HfZrAg₃ in P4/nmm by DFT-r2SCAN → number of electrons in occupied 5d states per Hf atom 3.1, occupied Hf 5d band center relative to the Fermi level -1.81 eV, number of electrons in occupied 4d states per Zr atom 3.2, occupied Zr 4d band center relative to the Fermi level -2.14 eV, number of electrons in occupied 4d states per Ag atom 9.7, occupied Ag 4d band center relative to the Fermi level -5.50 eV
Mn₂(SO₄)(OH)₂ in C2/c by r2SCAN+U shifted to the HSE06 gap → long-wavelength limit of the optical refractive index n_∞ 1.68, high-frequency dielectric constant ε_∞ 2.81, real part of the complex refractive index at 589 nm 1.69, long-wavelength birefringence 0.021, birefringence at 589 nm 0.021, reciprocal dispersive power 59
Ba₃AlAs₃ in Cmce by r2SCAN+rVV10 → bulk modulus 42 GPa
VW₃(PO₄)₆ in P1 by r2SCAN+U → mean net atomic charge of V from Bader analysis 2.13 e, mean net atomic charge of W from Bader analysis 3.06 e, mean net atomic charge of P from Bader analysis 3.92 e, mean net atomic charge of O from Bader analysis -1.45 e